We ran r2SCAN on the (101) surface of Mo11CoSi24 (P1) (remark: may be polar) and found that its surface energy is 1.83 J m⁻². We ran r2SCAN on a (10-2) slab of ordered MgGa<sub>0.25</sub>Al<sub>0.75</sub>CrS<sub>4</sub> (P2/m) and found that its surface energy is 1.04 J m⁻². When the (11-20) surface of CaYCuAs2 (P63mc) is calculated with r2SCAN, the surface energy is 1.01 J m⁻². When a (10-1) slab of monoclinic double perovskite Sr<sub>2</sub>CaMoO<sub>6</sub> is calculated with r2SCAN, the surface energy is 1.07 J m⁻². We ran r2SCAN on the (11-22) surface of Hf6ZrTi (P-6m2) and found that its surface energy is 2.13 J m⁻². We ran r2SCAN on a (310) slab of Ho<sub>3</sub>Tl<sub>5</sub> (Cmcm) and found that its surface energy is 0.83 J m⁻². We ran r2SCAN+rVV10 on a (001) slab of Pb<sub>2</sub>Se<sub>5</sub> (P1) (remark: may be polar) and found that its surface energy is 0.33 J m⁻². When a (40-1) slab of NbIrMoS<sub>7</sub> (C2/m) is calculated with r2SCAN+D4, the surface energy is 0.29 J m⁻². We ran r2SCAN on a (010) slab of YWN<sub>3</sub> (C2/c) and found that its surface energy is 1.26 J m⁻². We ran r2SCAN on the (001) surface of MgTi2Rh3 (P4/mmm) (another cut) and found that its surface energy is 1.68 J m⁻². When a (11-21) slab of YMg<sub>2</sub> Laves phase is calculated with r2SCAN, the surface energy is 1.03 J m⁻². When a (1-11) slab of Ca<sub>4</sub>Ti<sub>4</sub>O<sub>11</sub> (P1) is calculated with r2SCAN+rVV10, the surface energy is 1.31 J m⁻². We ran r2SCAN+U on the (20-1) surface of Li4Fe3Cr3Nb2O16 (Cm) (remark: may be polar) and found that its surface energy is 1.22 J m⁻². When a (101) slab of ordered FeGa<sub>0.5</sub>Al<sub>0.5</sub> (Pmmm) is calculated with r2SCAN, the surface energy is 1.49 J m⁻². We ran r2SCAN+rVV10 on a (0001) slab of RbNdS<sub>2</sub> (R-3m) and found that its surface energy is 0.60 J m⁻². We ran r2SCAN on a (10-11) slab of ordered Ta<sub>0.75</sub>Nb<sub>0.25</sub>C (P-6m2) and found that its surface energy is 2.67 J m⁻². We ran r2SCAN+U on a (110) slab of Ca<sub>2</sub>TaMoO<sub>6</sub> (P2<sub>1</sub>/c) and found that its surface energy is 1.48 J m⁻². When a (21-31) slab of Zr<sub>3</sub>Cu<sub>4</sub>Ge<sub>2</sub> (P-62m) is calculated with r2SCAN, the surface energy is 1.93 J m⁻². When the (112) surface of γ-ZrH (P42/mmc) is calculated with r2SCAN, the surface energy is 1.83 J m⁻². When a (21-32) slab of Sc<sub>5</sub>CuIn<sub>3</sub> (P6<sub>3</sub>/mcm) is calculated with r2SCAN+rVV10, the surface energy is 1.47 J m⁻². When a (10-12) slab of La<sub>4</sub>Pt<sub>3</sub>Te (P6<sub>3</sub>/mmc) is calculated with r2SCAN+rVV10, the surface energy is 1.11 J m⁻². We ran r2SCAN on the (111) surface of In5Si (Cmmm) (remark: perhaps lowered by a distortion) and found that its surface energy is 0.25 J m⁻². We ran r2SCAN on a (100) slab of CaGa<sub>2</sub>O<sub>4</sub> (Fd-3m) and found that its surface energy is 0.72 J m⁻². When a (-111) slab of Bi<sub>16</sub>GeO<sub>19</sub>(SO<sub>3</sub>)<sub>7</sub> (P1) is calculated with r2SCAN, the surface energy is 0.49 J m⁻². When a (11-1) slab of CaMg<sub>15</sub>Cd<sub>8</sub>Te<sub>8</sub>Se<sub>16</sub> (P1) is calculated with r2SCAN, the surface energy is 0.38 J m⁻². We ran r2SCAN+rVV10 on a (120) slab of ordered HgSe<sub>0.75</sub>S<sub>0.25</sub> (Pmn2<sub>1</sub>) (remark: perhaps lowered by a distortion) and found that its surface energy is 0.25 J m⁻². We ran r2SCAN on a (0001) slab of Rb<sub>3</sub>V<sub>5</sub>O<sub>14</sub> (P31m) (remark: may be polar) and found that its surface energy is 0.63 J m⁻². When the (02-21) surface of Bi2MgTiO6 (R3) is calculated with r2SCAN (remark: perhaps lowered by a distortion), the surface energy is 0.92 J m⁻². We ran r2SCAN on a (021) slab of Zr<sub>3</sub>Sn<sub>4</sub>Sb<sub>2</sub> (C2) and found that its surface energy is 1.03 J m⁻². We ran r2SCAN on the (116) surface of Ta2Cu (I4/mmm) and found that its surface energy is 2.45 J m⁻². We ran r2SCAN on a (001) slab of Sm<sub>2</sub>Ir<sub>2</sub>Ge (Immm) and found that its surface energy is 1.05 J m⁻². We ran r2SCAN+rVV10 on the (101) surface of Y2GeAs (Cmcm) and found that its surface energy is 1.02 J m⁻².